{"compound": "C40 NbSi2", "space_group": "P6222", "method": "PBEsol", "density of states N(E) averaged over approximately E_F ± 0.2 eV [states/eV per atom]": 0.391}
{"compound": "hexagonal PtZn2Ga", "space_group": "P6_3/mmc, #194", "method": "r2SCAN", "density of states N(E) averaged over approximately E_F ± 0.2 eV [states/eV per atom]": 0.210}